DFT-PBEsol predicts that the (100) surface of BiSO₃F (P2₁/m, #11) (9.1 Å thick layer) has an electron affinity χ of 3.11 eV.

N12-SX predicts that the (010) surface of K₂Li₂HfSe₄ (C2/m, #12) (4.0 Å thick layer) has an electron affinity χ of 1.63 eV.

DFT-r2SCAN gives the (11-20) surface of BaBePH (P3m1, #156) (9.9 Å thick layer) an electron affinity χ of 2.08 eV.

DFT-PBEsol gives the (100) surface of Cd4ZnSeTe4 (I-4m2) (9.0 Å film) an electron affinity χ of 3.94 eV.

DFT (LDA) gives the (001) surface of Rb2Te5 (C2/m) (5.1 Å film) an electron affinity χ of 2.94 eV.

DFT-PBEsol predicts that the (001) surface of scheelite RbReO₄ (16.2 Å thick layer) has an electron affinity χ of 3.27 eV.

DFT-HSE06 gives the (11-20) surface of Co₂MoSi₃ (R3m, #160) (5.7 Å thick layer) an electron affinity χ of 4.47 eV.

SCAN+rVV10 gives Bi(Se) in a sheet of MgPSe₃ (1 out of 24) an electron affinity χ of 4.89 eV.